[r2SCAN meta-GGA] D03 Fe3Ge, (110) facet, Fe3Ge termination above Fe3Ge: vertical relaxation of surface germanium (negative towards the centre of the slab) = 0.13 Å
[r²SCAN with HSE06 band edges] HgPbP14 (Pnma), Se on P's site, site 8d at 0.14 0.05 0.14, in the growth that favours it most (remark: further charges may be stable): E_form at the VBM (q = +1) = -0.26 eV, E_form at the VBM (q = 0) = 1.23 eV, E_form at the VBM (q = -1) = 2.69 eV